First-principles data

- BiLi4Rb2Sb in Pmm2: DFT-PBEsol a-axis lattice constant 4.807 Å, b lattice parameter 7.303 Å, unit-cell edge length c 6.729 Å
- hcp iron in P63/mmc, Cu_Fe, substitution level 1/36: DFT-PBEsol (remark: doubtful) a-axis lattice constant 2.433 Å, unit-cell edge length c 3.870 Å, average of the 12 shortest interatomic distances from the doping site 2.447 Å, relative change in volume per atom 1.051 %
- zinc-blende ZnSe in F-43m, Ni_Zn, 12.5% Ni doping: DFT-r2SCAN a-axis lattice constant 5.639 Å, average of the 4 shortest interatomic distances from the doping site 2.389 Å, relative change in volume per atom -1.401 %
- potassium lead hafnium selenide K2PbHfSe4 in P2/m: DFT-r2SCAN a-axis lattice constant 7.462 Å, b lattice parameter 4.111 Å, unit-cell edge length c 7.870 Å